Simulation summary

| Crystal | Symmetry | Case | Functional | Remark | Result |
|---|---|---|---|---|---|
| ordered In0.25Al0.75As | P-43m | Sn substituting for As, ordered phase of the alloy | r2SCAN with HSE06 band edges | this method missed its lab check | most positive stable charge 1 e; lower limit of the stable charge states -1 e |
| amorphous HfO2 with 6.7 OH per nm², then with OH replaced by Br at 1.7 per nm² | - | recoil ejection of HfBr from the surface, E_recoil = 16.45 eV applied to HfBr as a whole along the outward surface normal, 5 Hf-O surface bonds, Hf 2.58 Å below the topmost atom, 1.19 nm² cell, 0 K, single trajectory, desorbing fragment = kicked atoms and any ligands dragged along, minus those lost | r2SCAN molecular dynamics | may be off, as the trajectory didn't conserve energy well; a learned potential made the glass | μ of the departing fragment within its integration spheres at 172.28 fs 0.00 Bohr magnetons; μ of the departing fragment within its integration spheres at 223.28 fs 0.00 Bohr magnetons; μ of the departing fragment within its integration spheres at 271.28 fs 0.00 Bohr magnetons; μ of the departing fragment within its integration spheres at 323.1 fs 0.01 Bohr magnetons |
| β-Si3N4(0001) with NH2 at 6.0 × 10¹⁴ cm⁻² and NH at 6.0 × 10¹⁴ cm⁻² | - | reaction N-H* + SiMe(OMe)3 → N-SiMe(OMe)2* + MeOH (first ligand exchange), lateral cell size 1.50 nm² | r2SCAN+rVV10 | - | ΔZPE‡ relative to the adsorbed pre-reaction complex -0.09 eV; ZPE contribution to the barrier height measured from the separated reactants -0.08 eV; zero-point energy correction to the adsorption energy before reaction 0.01 eV; ZPE contribution to ΔE_rxn (separated products relative to separated reactants) -0.05 eV |
| ordered Mg0.25Zn0.75Se | P-43m | Fe substituting for Zn, ordered phase of the alloy | DFT (r2SCAN) | - | Q_Bader(Fe), q = +1 1.15 e; Q_Bader(Fe), q = 0 0.98 e |
| a-SiO2 (4.1 OH/nm²) | - | reaction O-H* + O-Ga(NMe2)2* → (O)2Ga(NMe2)* + HNMe2 (later ligand exchange; following O-H* + Ga(NMe2)3 → O-Ga(NMe2)2* + HNMe2; the grafted Ga is bonded to one O and one OH of the surface), lateral cell size 1.45 nm² | r2SCAN+rVV10 | this method missed its lab check on barriers; one patch of a glass that a learned potential made; the starting surface has a lower form | E_TS − E_IS (activation barrier from the start of the path) 0.01 eV; E(TS) − E(adsorbed products) 0.09 eV |
| splitting of the Si–N linkage of Si(NH2)2(OH)-N(SiH3)2 (a molecular model of silicon nitride) by a pair of HF molecules in aqueous media | - | 1 M pre-complexed etchant, +3 explicit H2O, associative route | PBE0-D3(BJ)/SMD//B3LYP-D4 | this method missed its lab check; the change with temperature is unreliable; probably overstates the barrier, as another protonated group would leave first; ωB97M-V's Si-N barriers are far below those from measured etch rates | log10 of the per-bond transition state theory rate in s⁻¹ at 80 °C with 1 M preformed etchant complex 2.3 |
| bare CoSi2(111), ending in a Si-Co-Si trilayer | - | ordered monolayer of the phosphonic acid C8H19O3P (R-PO(OH)2 → RPO3H* + ½ H2, R = octyl), grafting density 3.28 molecules/nm², 2 per simulation cell | rev-vdW-DF2 | this kind of calculation missed its lab check; such changes were mostly too negative; includes a rearrangement of the surface | coating-induced work function change -2.32 eV |
| amorphous In-Ga-Zn oxide (In:Ga:Zn = 1:3:2) | - | O atom (of a hydroxyl; neighbours Zn at 2.01 Å (which has 4 O), In at 2.21 Å (5 O), Zn at 2.23 Å (4 O); H at 0.971 Å; 0.97 Å from the defect) at interstitial H (charge +1; as a hydroxyl; nearest metals Zn at 2.4 Å, In at 2.5 Å, Zn at 2.6 Å, Ga at 2.8 Å and Zn at 3.5 Å), 1 eV broadening, energy scale calibrated to ZnO's measured peak | LAK with a full core hole on r2SCAN geometries | not checked against measurements; a learned potential made the glass | O K-edge XANES peak height (absolute cross section, peak 1 of 3) 1.35 Mb; absolute height of the 2nd of 3 peaks in the oxygen K-edge absorption spectrum 0.67 Mb; O K-edge XANES peak cross-section (peak 3 of 3) 0.68 Mb |
| the reactant complex of the gas-phase protolysis AlH(CH3)2 + (CH3)2NNH2 → AlH(CH3N(CH3)NH)(CH3) + CH4 | - | singlet | ωB97X-D3(BJ) | - | entropy with respect to the infinitely separated reactants (298 K, 1 bar) -183.9 J/(mol K); net Hirshfeld charge on the first reactant moiety -0.33 e |
| hydroxyl-covered (0001) face of alpha-Al2O3 bearing 15.3 bridged OH groups per square nanometre | - | O atom (in C4H10AlO4; bonded to 2 O) of the adsorbed product of the step O-AlMe(OiPr)* + O3 → O-Al(OiPr)(OOOMe)* (earlier: AlMe2(OiPr) monomer binds at O-H and loses Me as CH4), at a coverage of 0.73/nm² | r2SCAN on r2SCAN+rVV10 geometries | the product may have lower forms | ground-state QTAIM charge of O -0.10 e |
| reaction RhCp(CO)2* → Rh(cyclo[CCHCHCHCH])(CO)2* + H* on Rh(211) precovered with 11.2 H per nm² | - | lateral cell area: 1.78 nm² | harmonic transition-state theory on RPBE//rev-vdW-DF2 | an adsorbate's ring lies on the surface, and has nearly left its metal; the barrier may be too low, as DFT didn't follow the whole path; DFT didn't follow the whole path; the saddle is mainly another motion than the bond's breaking; may be too fast, as any rise to the separated fragments isn't counted | log10 of the forward rate constant in s⁻¹ at 200 °C 5.7; log10 of the forward rate constant in s⁻¹ at 300 °C 7.0; log10 of the forward rate constant in s⁻¹ at 400 °C 7.9 |
| F_O in amorphous In-Ga-Zn-O (In:Ga:Zn = 1:1:2) | - | on O site, pre-defect bond distances 1.97 Å to Zn and 2.12/2.17/2.30 Å to In | HSE06 (relaxed in HSE06) | a learned potential made the glass; not checked against measurements; one site in one model | Fermi level, counted upwards from the conduction band minimum, at which the ion takes two electrons and parts into a neutral O vacancy and a distant ion (charge +1) 0.19 eV |
| substitutional Zr at a site 4.6 Å below the Pt(111) surface | - | - | r2SCAN+rVV10 on rescaled rev-vdW-DF2 geometries | the same calculation in rev-vdW-DF2 missed its lab check on pure metals | ΔE_sub (Zr from Zr(s), Pt to Pt(s)) -4.67 eV |
| ordered Hf0.5Zr0.5O2 | Pc | N substituting for O adjacent to Y substituting for Hf, ordered phase of the alloy, minimum-energy defect configuration at each q | hybrid DFT (HSE06) | not checked against measurements | ΔV_rel (q = +3, E_F = E_V) 14.8 Å³; relaxation volume of the defect with charge +3, electron chemical potential at the CBM 20.1 Å³ |
| baddeleyite (zirconium dioxide) | - | Mg substituting for Zr, charge 0, C1 symmetry, local vibrational mode: the only one, mainly a stretch of O-O | DFT (r2SCAN) | - | kinetic energy distribution (KED) fraction for the O atom in the defect 0.51; fractional contribution to the kinetic energy of the mode from one oxygen atom located 1.49 Å from the defect oxygen 0.48 |
| HfSiO4 | I41/amd | Fe on Hf's site, charge -1, spin 5/2, about D2d symmetry, nucleus: Si with 4 O at 1.61 to 1.64 Å, 2.99 Å from the atom with the most spin, mean of 2 alike | r2SCAN on HSE06 geometries | - | net unpaired spin inside the atomic Voronoi polyhedron 0.001 electrons |
| hexagonal germania | - | interstitial Ag, in the lowest-lying minimum on its diffusion path | DFT (r2SCAN) | not checked against measurements | ΔV_rel (q = +1, E_F = E_V) 18.5 Å³; relaxation volume of the defect with charge +1, electron chemical potential at the CBM 25.2 Å³ |
| F_O defect in a-In-Ga-O (In/Ga = 3/1) | - | O site originally coordinated by three In atoms at 2.14, 2.19 and 2.28 Å | HISS | a learned potential made the glass; not checked against measurements; one site in one model | Fermi level, counted upwards from the conduction band minimum, at which the ion takes two electrons and parts into a neutral O vacancy and a distant ion (charge +1) 0.67 eV |
| 4H-SiC (space group P6₃mc) in which Cd replaces 6.25% of the Si atoms (3.0×10²¹ cm⁻³) | - | ordered neutral h-site dopants, 4 C neighbors, undoped-host lattice (r2SCAN), site sym. 3m, w/o SOC | HSE06 on r2SCAN geometries | not checked against measurements; another form is close in energy, and other methods may prefer it; one dopant per cell can't show mixed charge states | host-band free-carrier density normalised to the dopant density 0.00 |
| ZnO | P63mc | Na on Zn's site at the perfect basal screw dislocation, Burgers vector 1/3⟨11-20⟩, line along ⟨11-20⟩, core structure: shuffle set, in the middle of a six-membered ring, one defect per 12.9 Å of line | DFT (r2SCAN) | - | nearest-neighbor distance of Na at the dislocation core, charge state -1 2.23 Å; q_Löwdin(Na) at the dislocation core, defect charge q = -1 0.68 e; lowest-energy site to core center distance (q = -1) 1.2 Å; excess Voronoi volume, in the undecorated dislocation core, of the lowest-energy site for defect charge -1 -0.4 % |
| alpha-gallium(III) oxide | R-3c | Be substituting for Ga, chemical potentials referenced to the elemental phases | r2SCAN with HSE06 band edges | not checked against measurements | formation energy for E_F in the middle of the band gap 0.47 eV; defect charge state q (E_F at midgap) -1 e |
| a-InGaO (In:Ga = 1:1) | - | In atom (bonded to 5 O at 2.02 to 2.27 Å), melt-quench model no. 6, without defects | LAK on r2SCAN geometries | such values missed their lab check, which had only other elements; a learned potential made the glass | ¹¹⁵In C_Q 269 MHz |
| ferroelectric o-phase (Pca21) Hf0.5Zr0.5O2 (001) layer between two grounded W (110) contacts | - | 8 cation planes, ordered alloy, bcc W strained to fit the film, single-domain abrupt model, P vs cubic fluorite, top-interface electrode layer of Mo instead of W, P↓ away from the top | RPBE on r2SCAN+rVV10 geometries | the same calculation in HSE06 missed its lab check | electron barrier height for polarization directed away from the interface 1.43 eV; Schottky barrier for electrons Φ_Bn (P toward the contact) 1.83 eV; hole SBH at the interface on the tail side of the polarization vector 2.73 eV; hole barrier Φ_h at the interface with positive bound polarization charge 2.34 eV |
| decomposition of C2H2* to CHC* + H* on Ru/Si-terminated RuSi(110) in the CsCl structure type, preloaded with 14.4 Si/nm² | - | lateral cell area: 0.97 nm² | harmonic transition-state theory on r2SCAN+rVV10//rev-vdW-DF2 | the same calculation in rev-vdW-DF2 missed its lab check on clean surfaces' barriers; an adsorbed state may be short-lived; the surface itself rearranges; the barrier may be too high, as the path starts above the reactants' lowest state; the barrier may be too low, as DFT didn't follow the whole path | log10 of the reverse rate coefficient in s⁻¹ per surface site at 300 °C, for unit coverages of the reacting species 3.9 |
| Al(dmap)I2 adsorbed on Al-terminated NiAl(100) | - | dmap: 1-dimethylamino-2-propoxide | detailed balance with unit sticking on r2SCAN+rVV10//rev-vdW-DF2 | the same calculation in rev-vdW-DF2 missed its lab check on binding energies; some starts fell apart, so it may be short-lived | log10(k_des/s⁻¹) at 200 °C -13.5; log10(k_des/s⁻¹) at 300 °C -7.9; log10(k_des/s⁻¹) at 400 °C -3.9 |
| aqueous oxidation of the Si-Si bond of SiH(SiH3)(OH)-SiH3 (a silicon cluster model) by H2O2 with F⁻ | - | multi-step oxidation pathway, 3 extra explicit waters, 1 mol L⁻¹ pre-associated etchant | r2SCAN-D4/SMD//B3LYP-D4 | this method missed its lab check | activation free energy at 25 °C (largest rise from the reactants or any earlier minimum) 61.4 kJ mol⁻¹; log10 of the per-bond transition state theory rate in s⁻¹ at 25 °C with 1 M preformed etchant complex 2.0 |
| amorphous oxide with a metal composition of In:Ga:Zn = 3:2:1 | - | In atom (neighbours O at 2.03, 2.07, 2.20 and 2.21 Å; H at 1.86 Å; nearest metal Ga at 3.10 Å; 1.86 Å from the defect) at interstitial H (charge -1; as H on metal; nearest metals In at 1.9 Å, In at 2.2 Å, In at 2.7 Å, In at 2.8 Å and Ga at 2.9 Å) | r2SCAN ΔSCF | not checked against measurements; a learned potential made the glass; usually not the lowest form at this charge; without the cell's charged background, about 0.2 eV higher per unit of positive charge | In 3d core-level binding energy shift relative to the In average in the defect-free film -0.14 eV |
| Ir | Fm-3m | randomly placed Re atoms on Ir sites, 12.0 per 100 lattice sites, atoms at rest, averaged over directions | LDA + Kubo-Greenwood on PBEsol geometries | spin-orbit coupling, which is left out, would probably raise it | residual (zero-temperature) resistivity 14.5 μΩ-cm; specific residual resistivity of the defects ρ_0/c 1.2 μΩ cm per % of sites |
| HCHO* → HCO* + H* on Ni2Al3(10-11) | - | - | non-spin-polarized r2SCAN+rVV10//rev-vdW-DF2 in VASP | the same calculation in rev-vdW-DF2 missed its lab check; these minima needn't be the lowest | forward reaction barrier relative to the local minimum directly before the TS 0.748 eV; reverse activation barrier from the local minimum immediately after the transition state 0.075 eV |
| bixbyite indium(III) oxide | - | Cd substituting for In, charge +1, spin 1, on the In site with 6 O at a mean 2.19 Å, about C2 symmetry, nucleus: Cd with 6 O at 2.15 to 2.36 Å, part of the defect, 2.34 Å from the atom with the most spin | r2SCAN on HSE06 geometries | a lower, rearranged state exists | net unpaired spin inside the atomic Voronoi polyhedron 0.096 electrons |
| As on Ga's site near the interface of Al2O3 on cation-terminated In0.5Ga0.5As(001) | - | 0.6 Å into the In0.5Ga0.5As from interface 1, the upper cation-terminated (001) face of In0.5Ga0.5As against Al2O3, at a site bonded to 2 As + 2 O | hybrid DFT (HSE06) | one site in one model; a metastable level; not converged with the cell's size; this method missed its lab check; includes rebonding | vertical CTL from q = +2 to q = +1 with respect to the In0.5Ga0.5As VBM 1.11 eV; E_rel (q: +2 → +1, after the vertical transition) 0.60 eV; vertical CTL from q = +1 to q = +2 with respect to the In0.5Ga0.5As VBM -0.10 eV; E_rel (q: +1 → +2, after the vertical transition) 0.62 eV; configuration coordinate displacement ΔQ for the +2/+1 transition 6.2 amu^½ Å |
| bare W(110) | - | ordered monolayer of the carboxylic acid C7H5F9O2 (R-COOH → RCOO* + ½ H2, R = 1H,1H,2H,2H-perfluorohexyl), 2.36 molecules per nm², 1 per cell | rev-vdW-DF2 | not checked against measurements; a carboxylate has bent over, and binds through its carbon too | grafting energy per molecule from the vapour onto the ungrafted surface (favourable when negative) -2.74 eV; reaction energy per unit area relative to the uncoated surface and gas-phase molecules (negative = favorable) -6.5 eV/nm² |